With r2SCAN+rVV10 on rescaled rev-vdW-DF2 geometries, we obtain for atomic C on the Si-terminated C49-TiSi2(021) surface (axes a < c < b, 1.2 C atoms/nm², most stable site) (remark: the same calculation in rev-vdW-DF2 missed its lab check on pure metals; the real surface would probably be partly covered by its own adatoms) a reaction energy ΔE for CH₄(g) + * → C* + 2 H₂(g) (negative if exothermic) of 1.39 eV.
Calculations on the Te_Si–Se_Si complex in diamond cubic Si (ground-state configuration in each charge state) with r2SCAN yield a P_min (q = 0), lowest principal value of the elastic dipole tensor P_ij (P > 0 for expansion) of 8.7 eV, a P_2 (q = 0), elastic dipole tensor eigenvalue with P_1 ≤ P_2 ≤ P_3 (positive for expansion) of 8.7 eV and a largest principal value of the elastic dipole tensor in charge state 0 (positive for lattice expansion) of 11.4 eV.
Calculations on P42/nmc tetragonal ZrO₂:(Y,Cl), Y on 6.25% of cation sites, Cl on 3.12% of anion sites (fully relaxed, single Zr₃₀Y₂O₆₂Cl₂ SQS) with r2SCAN+rVV10 (remark: this method missed its lab check) yield a total energy difference with respect to the polar Pca2_1 polymorph of 30.9 meV per formula unit.
Calculations on Mo on Ge's site in diamond-cubic Ge (Fd-3m) (in its lowest form at each charge) with HSE06 (remark: the spin is unsure) yield a (0/-1) charge transition level above the VBM at -1.5% hydrostatic volume change of 0.713 eV and a defect level (0/-1) above E_v with -2% biaxial strain in the (001) plane, in the energetically preferred orientation of 0.575 eV.
Calculations on the reaction B-O + H2S → B-SH + H-O of one molecule with one B-O bond in borophosphosilicate glass with three B and two P to 14 Si (modelled as Si28B6P4O75) (lowest found in a search over such bonds) with r2SCAN on r2SCAN+rVV10 geometries (remark: the same calculation in r2SCAN+rVV10 missed its lab check on reaction energies; the glass is a bond-switching model) yield a reaction energy relative to the gas-phase molecule and the pristine glass (negative = exothermic) of 0.22 eV.
With harmonic transition-state theory on RPBE//rev-vdW-DF2, we obtain for the reaction Si3H8* → SiH3SiH2SiH2* + H* on Si-terminated tetragonal MoSi2(112) precovered with 3.6 (Cp) per nm² (slab area 1.65 × 10⁻¹⁴ cm² per cell) (remark: the layer rearranges into a higher form than its reference, and a lower one may exist; the search may have missed a lower arrangement of the layer; the reactant is unbound in this method, so this means little) a log10 k_f(200 °C) in s⁻¹ of -5.7, a log10 k_f(300 °C) in s⁻¹ of -2.6 and a log10 k_f(400 °C) in s⁻¹ of -0.5.
Calculations on a single Ge adatom on the Ti(0001) surface with transition-state theory on RPBE (remark: the same calculation in r2SCAN+rVV10 missed its lab check on barriers; the prefactor is assumed, and may be tenfold off) yield a k_hop per path along the easiest direction (T = 25 °C) of 2.9e+10 s⁻¹, a k_hop per path along the easiest direction (T = 100 °C) of 1.1e+11 s⁻¹ and a k_hop per path along the easiest direction (T = 250 °C) of 5.1e+11 s⁻¹.
With RPBE//rev-vdW-DF2, we obtain for the reaction Ir(C2H4)2Cp(g) + 16/5 N2H4(g) → Ir(s) + 32/5 HCN(g) + 9/2 H2(g) + 13/5 CH4(g) (remark: this method missed its lab check, putting depositions too far uphill) a reaction energy without zero-point or thermal corrections of 2.36 eV, a Gibbs reaction energy at 200 °C, all gases at 1 bar each of -5.60 eV, a Gibbs reaction energy at 300 °C, all gases at 1 bar each of -6.93 eV and a Gibbs reaction energy at 400 °C, all gases at 1 bar each of -8.27 eV.
Calculations on the aqueous oxidation of the Si-Si bond of SiH2(OH)-SiF3 (a cluster model of silicon) by HO2⁻ (3 further explicit waters, etchant at 1 mol/L, an alternative to the lowest path found, multistep oxidation) with ωB97M-V/C-PCM//B3LYP-D4 (remark: this method missed its lab check) yield a ΔG‡ at 25 °C (maximum rise in G from the reactants or any prior minimum) of 75.1 kJ/mol.
With r2SCAN+rVV10, we obtain for the reaction F(g) → F(surface) on F-covered Pd(111) at a coverage of 22.9 F atoms/nm², starting from the clean surface (periodic surface cell, 0.79 nm² in area) (remark: this method missed its lab check; a rebuilt layer, which a real surface needn't reach; r2SCAN+rVV10's magnetism here may be an artefact) a mean energy change of the reaction on going from zero to this coverage of -3.01 eV.
Calculations on an O atom (bonded to 4 In at 2.09 to 2.42 Å) in amorphous In-Zn oxide (In:Zn = 5:1) (defect-free, quenched sample 4) with HSE06 on r2SCAN geometries (remark: such values missed their lab check; a learned potential made the glass; the sign means little, as η is near 1) yield a ¹⁷O quadrupole coupling constant (C_Q) of -2.94 MHz.
With HSE06, we obtain for a V_As–F complex near the pseudomorphic In₀.₅Ga₀.₅As/InP(001) interface (0.8 Å from interface 1 on the In₀.₅Ga₀.₅As side) (remark: one site in one model; this method missed its lab check) a Fermi-contact term A_iso for In-115, atom of highest spin density, q = +1 of 1053.2 MHz.
With r2SCAN ΔSCF on r2SCAN+rVV10 geometries, we obtain for a surface Zn atom (bonded to 3 O, and to N of the adsorbate; 1.0 Å below the adsorbate-free surface's top heavy atom) beside intact adsorbed HfCp(NMe2)3 on hydroxylated wurtzite ZnO(0001), with 5.6 bridging OH per nm² (coverage 0.92 per nm²) (remark: its lab check passed, but had no case like this; the slab has an unscreened polarization field; partly dissociated, with a bond stretched by over 18%; a bond of the surface opens; less sure, as electrons probably drifted into a level that the hole pulls down) a relaxation contribution to the Zn 2p3/2 chemical shift with respect to the substrate peak of 0.00 eV.
Calculations on ZrN (Fm-3m) (in tension along [211], other stresses relaxed) with PBEsol (remark: not checked against measurements) yield an ε_eng at peak tensile stress of 17.5 %.
Calculations on a bilayer of α-In2Se3-type In2Te3 (fourfold side up) on α-In2Se3-type In2Te3 (fourfold side down) sliding from AbBcA BcAaB to AbBcA CaBbC stacking (sites lettered from the bottom, anions in capitals) with r2SCAN+rVV10 (remark: not checked against measurements) yield a lone α-In₂Se₃-type In₂Te₃ layer potential step magnitude on this lattice of 1.005 V.
Calculations on an O atom (of a hydroxyl; neighbours Ga at 1.89 Å (which has 4 O), Zn at 2.09 Å (4 O), Zn at 2.45 Å (5 O); H at 0.990 Å; 0.99 Å from the defect) at interstitial H (charge -1; as a hydroxyl; nearest metals Ga at 2.2 Å, Ga at 2.2 Å, Zn at 2.4 Å, Ga at 2.9 Å and Ga at 3.1 Å) in amorphous ternary oxide containing gallium and zinc in a mole ratio of 2 to 1 with r2SCAN (remark: not checked against measurements; a learned potential made the glass; metals trap two of the electrons; without the cell's charged background, about 0.2 eV higher per unit of positive charge; with the core hole its sign may differ) yield an initial-state O 1s core-level binding energy shift relative to the O average in the defect-free film of 0.45 eV and an O 1s binding energy shift in the initial-state approximation, relative to the same atom without the defect of 0.71 eV.